| Crystal | Space group | Case | Method | Remark | Atomic spin population (Voronoi partitioning) [electrons] |
|---|---|---|---|---|---|
| baddeleyite-type HfO₂ | - | Ca-N pair (Ca_Hf–N_O), charge -2, spin 1/2, on the O site with 4 Hf at a mean 2.20 Å, about C1 symmetry, nucleus: Hf with 6 O at 2.08 to 2.24 Å and 1 N at 2.19 Å, 2.19 Å from the atom with the most spin | r2SCAN on HSE06 geometries | - | -0.008 |
| β-Si₃N₄ | P6₃/m | Si-site Tc (Tc_Si), charge -2, spin 1/2, about C1 symmetry, nucleus: N with 2 Si at 1.64 Å and 1 Tc at 2.05 Å, 2.05 Å from the atom with the most spin | r2SCAN on HSE06 geometries | - | 0.053 |
| 4H-SiC | P6₃mc | Cl-P pair (Cl_C–P_C), 4H polytype, charge -1, spin 1/2, on the hexagonal site of C and the quasi-cubic site of C, about C1 symmetry, nucleus: C with 4 Si at 1.84 to 1.89 Å, 1.84 Å from the atom with the most spin | r2SCAN on HSE06 geometries | probably depends on the cell's size | 0.027 |
| diamond cubic Si | Fd-3m | B on Si's site next to Se on Si's site, charge 0, spin 1/2, about Cs symmetry, nucleus: Se with 1 B at 2.38 Å and 3 Si at 2.51 to 2.54 Å, part of the defect, 2.53 Å from the atom with the most spin | PBEsol on HSE06 geometries | probably depends on the cell's size | 0.035 |